First-principles data

* BiHfSbO₆ in P312: DFT-r2SCAN clamped-ion permittivity ε_∞ computed with the r2SCAN functional 4.75
* K₂Ni₃Te₄ in Fmmm: DFT-r2SCAN clamped-ion permittivity ε_∞ computed with the r2SCAN functional 9.97